Calculated properties

Crystal, Case, Functional, Remark, "Common logarithm of the reaction probability per surface collision from the gas phase at 300 °C, layer blocking not included"
the reaction H2O* → OH* + H* on Ru(0001) precovered with 1.9 (Cp) per nm², 1.59 nm² cell, harmonic transition-state theory on optB88-vdW//rev-vdW-DF2, the same calculation in rev-vdW-DF2 missed its lab check on clean surfaces' barriers; any barrier to entering the layer is left out, -3.2
reaction MoCp(CO)2(NO)* → Mo(cyclo[CCHCHCHCH])(CO)2(NO)* + H* on Mo(110) precovered with 6.8 O per nm², 1.75 nm² cell, harmonic transition-state theory on optB88-vdW//rev-vdW-DF2, "the same calculation in rev-vdW-DF2 missed its lab check on clean surfaces' barriers; the barrier may be too high, as the path starts above the reactants' lowest state; may be too fast, as any rise to the separated fragments isn't counted", 0.0